compound	functional	remark	electron barrier height [eV]	hole barrier height [eV]
HfSi on a Si (110) substrate, with interfacial P	r2SCAN with HSE06 band edges	this method failed its lab check	0.25	0.86